formula  space group  functional  first-step mass loss due to Zn release [%]
Rh1 Zn5  Immm, no. 71  r²SCAN  30.4